{"formula": "F6 Mn1 Ni1", "sg": "R-3, No. 148", "xc": "r²SCAN+U", "maximum zone-center phonon frequency without the nonanalytic correction [cm^-1]": 616}
{"formula": "sulvanite-type copper niobium selenide", "xc": "r²SCAN+rVV10", "maximum zone-center phonon frequency without the nonanalytic correction [cm^-1]": 317}